Task: estimate the LDA result for Au1 In4 Ti5(101) (#123) (11.7 Å thick layer).
Answer: N(E) within ~0.2 eV of E_F 1.050 states/eV per atom

Task: estimate the HSE06 result for S1 Sb2 Y3 (#164).
Answer: N(E) within ~0.2 eV of E_F 0.250 states/eV per atom

Task: estimate the LDA+U result for P1 Pt1 Tb1(11-20) (#187) (4.1 Å thick layer).
Answer: N(E) within ~0.2 eV of E_F 0.550 states/eV per atom, spin polarization near the Fermi level 32.07 % and maximum local spin moment 5.946 Bohr magnetons

Q: What does r2SCAN give for Nb3 Pd1 S6(11-20) (#148) (8.7 Å thick layer)?
A: The N(E) within ~0.2 eV of E_F is 0.387 states/eV per atom.

Q: What does WC give for In2 Pd8 Zn1(110) (#12) (7.8 Å thick layer)?
A: The N(E) within ~0.2 eV of E_F is 0.437 states/eV per atom.

Task: estimate the PBEsol result for Ag1 Sr2 Zn1(110) (#123) (5.4 Å thick layer).
Answer: N(E) within ~0.2 eV of E_F 0.891 states/eV per atom

Q: What does HSE06 give for Fe1 Si2 Zr2(010) (#12) (3.9 Å thick layer)?
A: The N(E) within ~0.2 eV of E_F is 0.528 states/eV per atom.

Q: What does HSE06 give for B1 Mg2 Pd2 Pt4(101) (#139) (18.6 Å thick layer)?
A: The N(E) within ~0.2 eV of E_F is 0.258 states/eV per atom.

Q: What does PBEsol give for C1 N2 Nb1 Zr2 (#164)?
A: The N(E) within ~0.2 eV of E_F is 0.307 states/eV per atom, the shear modulus (VRH average) is 174.2 GPa, the modulus of elasticity (Hill average) is 432.4 GPa, the elastic tensor component C11 is 498.1 GPa, the elastic tensor component C12 is 151.2 GPa and the elastic tensor component C13 is 184.6 GPa.

Task: estimate the PBEsol result for Ir1 O4 Ti1(110) (#109) (6.9 Å thick layer).
Answer: N(E) within ~0.2 eV of E_F 0.677 states/eV per atom

Q: What does PBEsol give for Au2 Ir1 Mg3 (#123)?
A: The N(E) within ~0.2 eV of E_F is 0.299 states/eV per atom.

Q: What does r2SCAN give for Au2 Cu1(010) (#62) (8.0 Å thick layer) (remark: doubtful)?
A: The N(E) within ~0.2 eV of E_F is 0.335 states/eV per atom.

Q: What does LDA give for Al3 Cu1 Ge2 Mg3(10-10) (#189) (17.4 Å thick layer)?
A: The N(E) within ~0.2 eV of E_F is 0.257 states/eV per atom.

Task: estimate the r2SCAN result for Fe2 Hf3 In1(101) (#123) (11.7 Å thick layer).
Answer: N(E) within ~0.2 eV of E_F 0.653 states/eV per atom

Q: What does r²SCAN+rVV10 give for the (10-10) surface of Nb2CuZn3 (P63/mmc) (13.0 Å film)?
A: The N(E) within ~0.2 eV of E_F is 0.622 states/eV per atom.

Q: What does PBEsol give for Au1 Ca2 Pd1 (#11)?
A: The N(E) within ~0.2 eV of E_F is 0.375 states/eV per atom.